Within DFT-PBEsol, rhombohedral CaTiH4 in R-3m, No. 166 is found to have a bulk modulus B of 86 GPa. rhombohedral ordered Ta0.2Nb0.8N in R-3m, No. 166 (under 1.5 GPa) was studied in MACE-MPA-0 (machine-learned potential), where its average volume per atom equals 11 Å3/atom.